YPtSi (space group Pnma) / r²SCAN (remark: metallic, and in good metals electrons carry most of the heat) / bulk over shear modulus: 2.05 / longitudinal sound speed: 4.98 km/s / transverse sound speed: 2.71 km/s / mean sound speed: 3.02 km/s / Debye temperature: 339 K / minimum lattice thermal conductivity: 0.82 W/(m K)
hexagonal lanthanum sesquioxide (space group P-3m1) / r²SCAN / bulk over shear modulus: 2.85 / longitudinal sound speed: 5.22 km/s / transverse sound speed: 2.55 km/s / mean sound speed: 2.87 km/s / Debye temperature: 336 K / minimum lattice thermal conductivity: 0.89 W/(m K) [experimental value: Debye temperature = 433 K]
Mo$_{3}$Co$_{2}$N (space group P4$_{1}$32) / r²SCAN (remark: metallic, and in good metals electrons carry most of the heat) / bulk over shear modulus: 2.88 / longitudinal sound speed: 6.55 km/s / transverse sound speed: 3.19 km/s / mean sound speed: 3.58 km/s / Debye temperature: 464 K / minimum lattice thermal conductivity: 1.4 W/(m K)
TlIrO3 (space group R-3) / r2SCAN+rVV10 / bulk over shear modulus: 2.39 / longitudinal sound speed: 3.12 km/s / transverse sound speed: 1.62 km/s / mean sound speed: 1.81 km/s / Debye temperature: 216 K / minimum lattice thermal conductivity: 0.57 W/(m K)